Within LAK on r²SCAN geometries, a Ga atom (bonded to 5 O; 2.50 Å from the defect) at an O vacancy holding two H (charge +2; as one H on metal and a hydroxyl; the missing O was bonded to 2 In and 1 Ga; nearest metals Ga at 1.8 Å, In at 2.1 Å, In at 3.0 Å, Ga at 3.7 Å and Ga at 3.7 Å) in InGaZnO4 with an amorphous structure (remark: such values missed their lab check; a learned potential made the glass) is found to have a quadrupole coupling C_Q of ⁷¹Ga of -3.3 MHz.

Within HSE06 on r²SCAN geometries, a Ga atom (bonded to 4 O; 2.50 Å from the defect) at interstitial H (charge -1; as a hydroxyl; nearest metals Ga at 2.5 Å, In at 2.8 Å, Zn at 2.8 Å, Zn at 3.2 Å and Ga at 3.3 Å) in amorphous In-Ga-Zn oxide (In:Ga:Zn = 3:1:2) (remark: such values missed their lab check; a learned potential made the glass; it may ionize in a larger cell; metals trap two of the electrons, and in HSE06 such forms are almost never as stable as charge +1) is found to have a quadrupole coupling C_Q of ⁷¹Ga of 26.2 MHz.

Within PBEsol, the band of the bend of SiH bonded to three Si (4 modes per cell) at the reacting site before the step Si-H* + SiMe3Cl → Si-SiMe3* + HCl on (2×1)-reconstructed Si(100) surface with each dimer atom capped by a single H (1.2 nm² cell) (remark: not checked against measurements) is found to have an infrared intensity (per cell, field normal to the surface) of 0.3 km/mol.

Within transition-state theory on r²SCAN+rVV10, the reaction HfCl4 → HfCl4* (between the inhibitors) at a full inhibitor layer of butanal (bound by butanal → C4H7O* + ½ H2; 5.6 per nm²), less one molecule per cell, on clean TiN(100) surface (1.78 nm² cell, gas at 10 Pa) (remark: not checked against measurements; from a constrained structure, not a true saddle; the top may be a constrained point on the way into the layer; with estimated vibrations) is found to have a log10 of the prefactor of the reaction from the adsorbed state in s⁻¹ (250 °C) of 12.1 and a log10 of the rate constant of the reaction from the adsorbed state in s⁻¹ (250 °C) of 10.4.

Within r²SCAN+rVV10//rev-vdW-DF2, the reaction cyclo[C(CF3)CHC(CF3)OSiO]* → SiOC(CF3)(CHC(CF3)(O))* on Rh(211) (remark: the same calculation in rev-vdW-DF2 missed its lab check; the slab's lower magnetic state isn't used) is found to have an activation barrier from the adsorbed reactant of 0.58 eV.

Mn incorporated on the Al sublattice in CuAl2 (copper dialuminide) (I4/mcm) was studied in r2SCAN (remark: not checked against measurements), where its formation energy relative to that of Mn's most stable site (extreme Cu-rich limit, where a native defect costs no energy) equals 0.00 eV, its formation energy relative to that of Mn's most stable site (extreme Al-rich limit, where a native defect costs no energy) equals 0.57 eV and its formation energy relative to that of Mn's most stable site (chemical potentials midway between their two extremes) equals 0.00 eV.

Within r2SCAN, N vacancy close to the Si(001)/Si3N4 interface (3.7 Å into the amorphous Si3N4 from interface 1, at a site bonded to 3 Si, Fermi level at the VBM of Si, against N2 molecules) (remark: one site in one model; not checked against measurements) is found to have a formation energy (charge +1) of 4.49 eV, a formation energy (charge 0) of 4.65 eV and a formation energy (charge -1) of 5.16 eV.

Within RPA on r²SCAN's orbitals, an extra Cu atom in hydrogenated amorphous silicon carbide (SiC:H) with 42% H (charge +1, mean over cells) (remark: not checked against measurements; the glass is a bond-switching model; from 1 of 3 cells) is found to have a change from r2SCAN in the barrier to migrate 10 Å from its lowest site of -0.10 eV.

Within PBEsol + Landauer transport, the hcp-Ru asymmetric 86° (8 -9 1 5)/(4 -3 -1 -15) grain boundary with C impurities (lowest arrangement found, 3.86 solute atoms per nm²) (remark: the same calculation in r2SCAN missed its lab check on pure metals' clean boundaries; the solute changed the boundary's structure) is found to have a specific resistance added to the clean boundary's of -0.020 fΩ m², a specific resistance of 0.796 fΩ m², a mean electron reflection probability (incident from the (8 -9 1 5) grain) of 53.5 %, a mean electron reflection probability (incident from the (4 -3 -1 -15) grain) of 59.5 % and a Landauer conductance per area of 0.7101 ×10¹⁵ S/m².

C incorporated on the O sublattice in ordered Hf0.5Zr0.5O2 (Pc) (an ordered alloy, in its lowest form at each charge) was studied in DD-r²SCAN (remark: not checked against measurements), where its transition level above valence band (+3/+2) equals 3.34 eV, its pressure coefficient of the transition level's height above the valence band (+3/+2) equals -12 meV/GPa and its pressure coefficient of the transition level's depth below the conduction band (+3/+2) equals 26 meV/GPa.

the phosphorus–iridium neutral-atom pair in isolation (lowest electronic state found, head-on collision, by centre-of-mass energy) was studied in scalar-relativistic PBE0 (remark: not checked against measurements; lacks spin-orbit coupling, which matters here), where its distance of closest approach (at 1 eV) equals 1.591 Å, its distance of closest approach (at 3 eV) equals 1.543 Å, its distance of closest approach (at 10 eV) equals 1.433 Å, its distance of closest approach (at 30 eV) equals 1.268 Å, its distance of closest approach (at 100 eV) equals 1.039 Å and its distance of closest approach (at 300 eV) equals 0.814 Å.

Within ωB97M-V/SMD//B3LYP-D4, the first transition state in the aqueous cleavage of the Ge-O bond of GeH(GeH3)2-OH (a cluster model of germanium) by HF (3 further explicit waters, etchant at 1 mol/L, associative path; at this point: Ge-F forms and 4 H transfers) is found to have a Ge-O Wiberg bond order (bond to the leaving group) of 0.53, an intrinsic atomic orbital charge on the central Ge of 0.58 e, an intrinsic atomic orbital charge on the leaving O of -0.87 e and a Ge-F Wiberg bond order (forming bond) of 0.22.

the reaction MoCp(CO)2(NO)(g) + 3/2 N2H4(g) → Mo(s) + 4 HCN(g) + 3 CO(g) + 7/2 H2(g) was studied in rev-vdW-DF2 (remark: this method missed its lab check, putting depositions too far uphill), where its electronic reaction energy equals 6.48 eV, its reaction free energy with each gas at 1 bar (200 °C) equals -0.24 eV, its reaction free energy with each gas at 1 bar (300 °C) equals -1.39 eV and its reaction free energy with each gas at 1 bar (400 °C) equals -2.55 eV.

Within ωB97M-V/SMD//B3LYP-D4, the aqueous cleavage of the Si-N bond of Si(NH2)3-NH2 (a cluster model of silicon nitride) by H2SO4 (3 further explicit waters, etchant at 1 mol/L, its parts already together, associative path) (remark: this method missed its lab check; ωB97M-V's Si-N barriers are far below those from measured etch rates) is found to have a gas-phase electronic part of the Gibbs energy barrier at 25 °C of 42.3 kJ/mol, a continuum solvation part of the Gibbs energy barrier at 25 °C of 22.0 kJ/mol, a zero-point part of the Gibbs energy barrier at 25 °C of -14.9 kJ/mol, a thermal enthalpy part of the Gibbs energy barrier at 25 °C of 3.4 kJ/mol and an entropic (-TΔS) part of the Gibbs energy barrier at 25 °C of -9.3 kJ/mol.

The reaction O-H* + O-AlEt2* → (O)2AlEt* + C2H6 (later ligand exchange; following O-H* + AlEt3 → O-AlEt2* + C2H6; the grafted Al is bonded to one O and one OH of the surface) on hydroxylated α-Al2O3(0001) with 15.3 bridging OH/nm² (1.37 nm² cell) was studied in rev-vdW-DF2//r²SCAN+rVV10 (remark: r2SCAN+rVV10 missed its lab check on barriers), where its activation barrier equals 0.69 eV and its reverse barrier (from the adsorbed products) equals 2.01 eV.

Within PBEsol on HSE06 geometries, a Si dangling bond (backed by three O) (charge 0; spin moment 1 μB; 2.6 Å into the amorphous SiO2 from the interface; nearest its centre are Si at 0.0 Å, O at 1.6 Å and O at 1.6 Å) in a stack of SiO2 on Si(001) (model 2) (remark: atoms' shifts narrowly missed their lab check; one small model of the interface) is found to have an initial-state Si 2p binding-energy shift caused by the defect (one atom 0.0 Å from the defect's centre) of 0.28 eV, an initial-state O 1s binding-energy shift caused by the defect (mean over 3 atoms 1.6 Å from the defect's centre) of 0.10 eV, an initial-state Si 2p binding-energy shift caused by the defect (mean over 2 atoms 3.0 Å from the defect's centre) of 0.02 eV, an initial-state Si 2p binding-energy shift caused by the defect (one atom 3.1 Å from the defect's centre) of 0.03 eV, an initial-state O 1s binding-energy shift caused by the defect (one atom 3.3 Å from the defect's centre) of 0.01 eV and an initial-state O 1s binding-energy shift caused by the defect (one atom 3.5 Å from the defect's centre) of 0.01 eV.